Simulation summary

## Sn3ZrC4 (#215), +1.5% uniaxial strain along [001]
DFT-LDA results
remark: doubtful
hole mass (harmonic mean over directions): 0.701 m_e

## La2FeCu6Cd3 (P2/m)
GGA-PBE results
largest spin moment on one atom: 2.650 μB

## rock-salt LiBr, at 1 GPa
GGA-PBE results
electron effective mass: 0.34 m_e

## In2AlP2Sb (I-4m2), +0.75% biaxial strain in the (001) plane
r²SCAN results
energy relative to the unstrained cell: 0.842 meV/atom
mean in-plane stress, positive in tension: 0.682 GPa